Simulation summary

Q: What does rev-vdW-DF2 give for the band of the bend of GeH bonded to three Ge (2 modes per cell) at the reacting site before the step S-H* + MoO2Cl2 → S-MoO2Cl* + HCl on germanium (100)-(2×1) surface with one SH group and one hydrogen atom per dimer and the groups lined up on one side of the row (lateral cell size 1.3 nm²) (remark: not checked against measurements)?
A: The infrared intensity I_⊥ (per cell, field perpendicular to the surface plane) is 0.1 km/mol.

Task: estimate the DFT (PBEsol) result for the band of the Si-Cl stretch of Cl bonded to Si (one mode per cell) at the reacting site after the step SiHCl3(g) → SiHCl2* + Cl* (at two neighbouring top atoms (bare Si and bare Si)) on otherwise H-terminated Si(111) (lateral cell size 1.2 nm²) (remark: not checked against measurements; the product may have lower forms).
Answer: infrared intensity I_⊥ (per cell, field perpendicular to the surface plane) 5.6 km/mol